With r²SCAN, we obtain for V4InAlC2 (P-6m2, #187) (pressurized to 9 GPa) an average DOS within approximately ±0.2 eV of the Fermi level of 0.583 states/eV per atom.
Calculations on Zr4Pt4SnGeSi2 (Pm) (-2.4% uniaxial strain along [001]) with HSE06 yield a calculated Eg^dir of 1.405 eV, a hole effective mass (harmonic mean over directions) of 0.397 m_0, an elastic strain energy of 7.275 meV per atom and a σ (uniaxial, tension positive) of -4.946 GPa.
With HSE06, we obtain for ScZrCoSi2 (C2/m, #12) (remark: doubtful: it includes the strain energy of another functional's geometry) a heat of formation of -0.8 eV per atom.
Calculations on Ta2MnPd9 (I4/mmm, #139) (-1.2% [100] uniaxial strain) with HSE06 (remark: not the ground state) yield a total magnetic moment per atom of 0.4 μB/atom.